Computed values

[r2SCAN+rVV10 with the gap of HSE06, with independent particles] orthorhombic Zn₂VO₄ (space group Imma, no. 74): film k at 365 nm = 0.12, film n at 365 nm = 2.35
[a thermal average over PBEsol's bands (fitted to HSE06's)] trigonal InGeSe₃ (space group P-31m, no. 162): electron conductivity mass m*c = 0.16 m_e
[r2SCAN] triclinic CaBr₄ (space group P-1, no. 2): density = 3.74 g/cc, crystal binding energy relative to isolated atoms = 2.84 eV atom⁻¹
[r2SCAN+rVV10] monoclinic HgCd₂Se₃ (space group Cc, no. 9): r2SCAN-BTE phonon thermal conductivity at 300 K, maximised over all directions = 0.76 W m⁻¹ K⁻¹
[r2SCAN+rVV10] beta-K2SO4-type Ba₂SiO₄: density = 5.52 g/cc, energy above the convex hull of competing phases = -83 meV atom⁻¹, crystal binding energy relative to isolated atoms = 6.26 eV atom⁻¹; vs expt.: density = 5.48 g/cm³ (Eu2+-activated phosphor)
[r2SCAN] rhombohedral Nb₃Mo₃SnGe (01-12) surface (space group R3, no. 146): surface formation energy = 2.44 J m⁻²
[r2SCANh] monoclinic Bi₂Si₂O₇ (space group C2/m, no. 12): theoretical lowest direct bandgap = 3.49 eV, theoretical SOC-corrected band gap = 2.97 eV, density = 6.42 g/cc, energy above the convex hull of competing phases = 60 meV atom⁻¹
[r2SCAN] orthorhombic Sc₂HfSe₄ (010) surface (space group Cmmm, no. 65): work function = 4.08 eV